DFT results

## H6I2MgN2 (space group C2/m)
DFT (r2SCAN) results
r2SCAN band gap without spin-orbit coupling: 4.33 eV

## C13H13NO6 (space group P-1)
r2SCAN+rVV10 results
first-neighbor distance r(C–H): 1.08 Å
first-neighbor distance r(C–O): 1.21 Å
first-neighbor distance r(O–N): 1.23 Å
smallest carbon–carbon separation d_min: 1.35 Å

## AgPdPtY (space group Pmmm)
DFT (r2SCAN) results
ε_2^inter(3 eV): 15
ε_2^inter(5 eV): 8.4

## FeMo3Ta6 (space group P2_1/m)
DFT (r2SCAN) results
volume: 16.5 Å³/atom

## CaGa2O7Sb2 (space group R32)
DFT (r2SCAN) results
shear modulus μ: 21.9 GPa
Young's modulus E: 58.6 GPa
Poisson ratio: 0.34
ρ: 4.67 g cm⁻³
bulk modulus under hydrostatic loading: 59.1 GPa
universal elastic anisotropy (A_U): 1.8

## BaAg2GaSn (space group Imm2)
DFT (r2SCAN) results
remark: metallic, and in good metals electrons carry most of the heat
electronic thermal conductivity at room temperature from the Wiedemann–Franz law (PBEsol): 14 W/m-K
K/μ: 2.60
v_l: 3.36 km s⁻¹
shear-wave speed c_s: 1.70 km s⁻¹
average sound speed v_avg: 1.90 km s⁻¹
θ_D: 193 K
minimum lattice contribution to the thermal conductivity: 0.44 W/m-K

## VPS4 (space group C2/m)
r2SCAN+rVV10 results
main component V_zz of the EFG tensor at V: 5.38 ×10²¹ V/m²
(V_xx − V_yy)/V_zz at the V site: 0.66
abs(C_Q) for V: 6.77 MHz
maximum vanadium nuclear quadrupole resonance (NQR) frequency: 1.38 MHz
main component V_zz of the EFG tensor at P: 1.81 ×10²¹ V/m²
(V_xx − V_yy)/V_zz at the P site: 0.78

## Ca4Sb3 (space group Pbam)
r2SCAN+rVV10 results
volume: 30.4 Å³/atom

## Lu6NpO12 (space group R-3)
DFT (r2SCAN) results
first-neighbor distance r(Np–O): 2.07 Å
first-neighbor distance r(Lu–O): 2.16 Å

## C2H2AgN3 (space group P-1)
r2SCAN+rVV10 results
hole eff. mass (6° from [1−11]): 3.4 m₀
hole eff. mass (4° from [1−1−1]): 6.3 m₀
hole eff. mass (18° from [110]): 10 m₀

## C4H14N2O6P2Zn2 (space group P2_1/c)
r2SCAN+rVV10 results
shear modulus μ: 10.3 GPa
Young's modulus E: 27.0 GPa
Poisson ratio: 0.31
ρ: 2.39 g cm⁻³
bulk modulus under hydrostatic loading: 22.6 GPa
universal elastic anisotropy (A_U): 2.7

## Fe3PW2 (space group P6_3/mmc)
DFT (r2SCAN) results
shear modulus μ: 119 GPa
Young's modulus E: 307 GPa
Poisson ratio: 0.29
ρ: 12.6 g cm⁻³
bulk modulus under hydrostatic loading: 239 GPa
universal elastic anisotropy (A_U): 0.09

## F6GaRh (space group R-3)
DFT (r2SCAN) results
incompressibility: 54 GPa

## IO4PPb2 (space group P2_1/c)
DFT (r2SCAN) results
elastic stiffness constant C44: 31.8 GPa
elastic stiffness constant C55: 16.5 GPa
elastic stiffness constant C66: 12.3 GPa
elastic stiffness constant C15: 3.1 GPa
elastic stiffness constant C25: 5.2 GPa
elastic stiffness constant C35: -2.8 GPa

## H5IrMg2 (space group I4mm)
r2SCAN shifted to the HSE06 gap results
computed E_onset − E_g: 1.89 eV
direct absorption edge (α = 10 μm⁻¹): 3.22 eV
α at 589 nm (direct transitions only): 0.00 per μm
limiting efficiency of a 0.5-micrometre-thick solar cell based on the direct absorption spectrum: 1.0 %

## B6Ho4O15 (space group C2/c)
DFT (r2SCAN) results
per-atom electron population of the occupied Ho(5d) states: 1.1
VBM-referenced center of mass of the occupied Ho 5d partial DOS: -2.75 eV
per-atom electron population of the occupied B(2p) states: 1.0
VBM-referenced center of mass of the occupied B 2p partial DOS: -5.21 eV
per-atom electron population of the occupied O(2p) states: 4.9
VBM-referenced center of mass of the occupied O 2p partial DOS: -2.73 eV